Within WC, In5AlN4P2 in P3m1 is found to have a density of states within about 0.4 eV of the Fermi level of 0.098 states/eV per atom.

Within BEEF-vdW, a neutral vacancy on the nickel sublattice (V_Ni) (next to 6 Ge, 3 Ni and 4 Pt) in trigonal Pt₃Ni₄Ge₄ in P3m1, trigonal (supercell of 33 atoms) is found to have a density of states within about 0.4 eV of the Fermi level of 0.468 states/eV per atom.